Calculated properties

gas-phase electron-impact dissociative ionization AsOI + e⁻ → O⁺ + AsI + 2e⁻; CCSD(T)//ωB97X-D3(BJ) (remark: not checked against measurements); thermochemical threshold energy at 0 K 18.53 eV
gaseous ZrCl3(NSi2H6), name: trichloro(disilylamido)zirconium; r²SCAN-D4//ωB97X-D3(BJ) (remark: not checked against measurements); vertical ionization energy 9.78 eV; adiabatic ionization energy 9.24 eV; vertical electron affinity 0.62 eV; adiabatic electron affinity 1.36 eV; anion vertical detachment energy 1.96 eV